DFT results

formula  symmetry  case  functional  remark  result
Dy<sub>5</sub>S<sub>7</sub>  C2/m  -  DFT (r2SCAN)  4f moments left out  magnetic moment per atom 0.00 μB/atom
SSeSn  P2<sub>1</sub>/m  temperature: 600, doping: 20  a constant relaxation time in r2SCAN with spin-orbit coupling  -  thermopower at 600 K for electron doping of 10²⁰ cm⁻³ within the constant scattering time approximation -244 μV/K; Seebeck coefficient at 600 K and a hole concentration of 10²⁰ cm⁻³ in the constant relaxation time approximation 207 μV/K
cubic Cl<sub>6</sub>Cs<sub>2</sub>CuSb  -  -  r2SCAN+rVV10 with independent particles and HSE06's gap  -  ε<sub>∞</sub> (IPA) 5.04; spread in the absorption edge across light polarizations 0.00 eV; α(589 nm) 0.00 per μm
BaNd2PtO5  P4/mbm  -  hybrid DFT (HSE06)  4f levels left out  calculated direct band gap 3.95 eV
NdSbTe  P4/nmm  -  r2SCAN+rVV10  -  volume per atom 29.8 Å³/atom
NiP<sub>4</sub>Si<sub>3</sub>  P-43m  -  DFT (r2SCAN)  -  E<sub>form</sub> -0.28 eV per atom
I<sub>4</sub>NbORb  C2  -  DFT (r2SCAN)  -  electron DOS mass 2.55 m₀; electron effective mass in the lightest direction 0.79 m₀; maximum directional electron effective mass 5.16 m₀; CB to CB+1 separation ΔE at the CBM k-point 0.92 eV; DOS effective mass m<sub>d</sub>* for holes 3.01 m₀; smallest principal effective mass of holes 0.42 m₀
Lu<sub>4</sub>TcTe<sub>2</sub>  I4/mcm  -  r2SCAN+rVV10  -  magnetic moment per atom 0.00 μB/atom